crystal & case & functional & remark & lower limit of log10 of the uptake rate on TiN(100) over that on Si3N4 at 150 °C & lower limit of log10 of the uptake rate on TiN(100) over that on Si3N4 at 250 °C & lower limit of log10 of the uptake rate on TiN(100) over that on Si3N4 at 350 °C & log10(r_TiN(100)/r_Si3N4) upper bound (150 °C) & log10(r_TiN(100)/r_Si3N4) upper bound (250 °C) & log10(r_TiN(100)/r_Si3N4) upper bound (350 °C) \\
\hline
bare TiN(100) versus amorphous Si3N4 with 4.3 NH2 and 4.3 NH per nm² & initial uptake of RuO4 after the inhibitor 1,3-dimethylimidazol-2-ylidene (100 Pa; a layer with a one-molecule gap in each cell wherever it stays), precursor at 10 Pa & transition-state theory on r²SCAN+rVV10 (no better than guessing on published processes) & this method missed its lab check on sticking probabilities; first steps on ideal surfaces, not a film's selectivity; one patch of a glass that a learned potential made; the limits are for a further step that takes 1 s or no time; the slab has a lower form; this approach missed its lab check on selectivity; uptake on TiN(100) may be too high & 7.5 & 6.9 & 6.4 & 10.4 & 9.2 & 8.4 \\